Calculated properties

Ag2Zn2AlGaSe6 [P1]
functional: PET-MAD-S 1.6 (machine-learned potential)
remark: without LO-TO splitting
top zone-centre optical mode: 369 cm-1